Simulation summary

When Ba4Sn (space group P4/nbm) is calculated with DFT (r2SCAN), the maximum atomic magnetic moment μ_max is 0.11 Bohr magnetons, the volume magnetization μ0M is 0.07 T and the magnitude of the spin polarisation P at the Fermi energy is 40 %.
When the bismuth zirconium oxide Bi2Zr2O7 (space group P212121, orthorhombic) is calculated with DFT (r2SCAN), the ρ is 7.17 g/cc, the energy relative to competing phases is 24 meV atom⁻¹ and the cohesive energy (E_coh) is 5.86 eV/atom.
We ran DFT (r2SCAN) on the Ti-Mo-Ga compound Ti3Mo3Ga2 (space group R32, rhombohedral) (remark: the magnetic order is undecided) and found that its maximum atomic magnetic moment μ_max is 0.14 Bohr magnetons, its volume magnetization μ0M is 0.05 T, its magnitude of the spin polarisation P at the Fermi energy is 13 % and its magnetic energy difference ΔE = E_other − EFM (lowest-energy other order) is 4 meV per magnetic atom.
When B2 N6 Zr7 (space group P-3m1, trigonal) is calculated with DFT (r2SCAN), the modulus of rigidity (G) is 167 GPa and the Young's modulus is 412 GPa.
When the zinc iodide ZnI2 (space group Ibam, orthorhombic) is calculated with HSE06+D3, the computed minimum direct band gap is 4.11 eV, the ρ is 4.93 g/cc and the energy relative to competing phases is 30 meV atom⁻¹. When ZnI2 (I41/acd) is measured, the band gap is 4.75 eV. When ZnI2 (phase not stated) is measured, the density is 4.74 g/cm³ (hexagonal).
When chalcopyrite BeGeAs2 is calculated with hybrid DFT (HSE06), the computed minimum direct band gap is 1.69 eV and the ρ is 4.88 g/cc.
When Cd4 Se3 Te1 (space group P-43m, cubic) is calculated with r²SCAN+rVV10, the average volume per atom is 29.9 Å³ per atom.
When the neodymium cobalt antimonide NdCoSb2 (space group P4/nmm, tetragonal) is calculated with DFT (r2SCAN), the E_f is -0.68 eV/atom.